AuC3NH5Cl (P21/m); r2SCAN; r2SCAN band gap without spin-orbit coupling: 3.66 eV
K2ZrB2O6 (R-3m, No. 166); r2SCAN shifted to the HSE06 gap; RI (long-wavelength limit): 1.72; electronic part of the relative permittivity (εel): 2.95; refractive index at 589 nm: 1.74; long-wavelength birefringence: 0.080; birefringence at 589 nm: 0.085; Abbe number: 49
TeO2 (C2/c, No. 15); r2SCAN+rVV10; electron effective mass at 27° from the normal to the bc plane: 0.36 m_0; me* at 27° from c: 0.47 m_0; b-axis electron effective mass: 1.3 m_0
UNa4O5 (I4/m, No. 87); r2SCAN shifted to the HSE06 gap; optical absorption edge at 1 μm⁻¹ (direct transitions only): 4.52 eV; calculated absorption threshold measured from the band-gap energy: 0.42 eV; optical absorption edge at 10 μm⁻¹ (direct transitions only): 4.99 eV; α at 589 nm (direct transitions only): 0.00 per μm; ideal solar cell efficiency for a 0.5 μm thick absorber with direct absorption only: 0.0 %
double perovskite La2LiSbO6; r2SCAN; b-axis electron effective mass: 0.96 m_0; effective mass of electrons at an angle of 2° to the normal of the ab plane: 1.3 m_0; electron mass 2° off the a-axis: 1.5 m_0
Zn4CsAs3 (P4/mmm, No. 123); r2SCAN; K0: 38 GPa
Li2Si3O7 (Pbcm, No. 57); r2SCAN; m*h,∥c: 2.7 m_0; m*h,b: 21 m_0; effective mass of holes in the a direction: 30 m_0
MoCaKF6 (P-31c, No. 163); r2SCAN+U; formation energy: -3.3 eV atom⁻¹